Computed values

Q: What does r2SCAN+rVV10 give for W 2-atom cluster supported on TiN(111) with a complete O layer occupying the next layer of N sites (energetically preferred 3D or upright adsorption geometry) (remark: an idealized termination)?
A: The shortest W-W distance within the cluster is 2.26 Å, the shortest distance to a surface O atom is 1.99 Å, the net Bader charge on the cluster is 1.42 e, the net Hirshfeld spin moment on the cluster is 2.8 μB and the adhesion energy against the free cluster frozen in this shape (positive if bound) is 3.60 eV.

Task: estimate the r2SCAN+rVV10 result for W_3 cluster on the clean m-HfO2(-111) surface (lowest-energy flat-lying configuration) (remark: the flat form isn't level).
Answer: shortest W-W distance within the cluster 2.29 Å, shortest distance to a surface O atom 2.00 Å, net Bader charge on the cluster 0.58 e, net Hirshfeld spin moment on the cluster 1.8 μB and adhesion energy against the free cluster frozen in this shape (positive if bound) 6.53 eV